Simulation summary

GGA-PBEsol predicts that V3Zn [#223] (on the lattice of V3Au) has a lowest ω_opt(Γ) (< 0 if imaginary) of 117.8 cm^-1.

MACE-MPA-0 (machine-learned potential) predicts that Mg3CuGa3Ge2 [P-62m] has a lowest ω_opt(Γ) (< 0 if imaginary) of 70.35 cm^-1.

r²SCAN gives O2Pb [#58] (at 4.5 GPa) a lowest ω_opt(Γ) (< 0 if imaginary) of 81.96 cm^-1.

r²SCAN gives AlCu2Ru [#216] a lowest ω_opt(Γ) (< 0 if imaginary) of 177.5 cm^-1.